vacancy-compensated Sc-doped Pca2₁ Hf0.5Zr0.5O2, Sc on 12.5% of cation sites and vacancies on 3.12% of O sites, (001) film, equibiaxial strain -2%, one SQS realization, cell contents Hf14Zr14Sc4O62 by r2SCAN+rVV10 (remark: not checked against measurements; the polar phase is strongly distorted) => calculated band gap Eg (counting any defect levels) 4.14 eV
the gas-phase reaction HfCp(OiPr)3 → HfCp(OH)(OiPr)2 + propene by transition-state theory on ωB97M-V//PBE0-D3(BJ) (remark: not checked against measurements) => log10 of the high-pressure-limit rate constant in s⁻¹ at 200 °C -15.6, log10 of the high-pressure-limit rate constant in s⁻¹ at 300 °C -10.4, log10 of the high-pressure-limit rate constant in s⁻¹ at 400 °C -6.8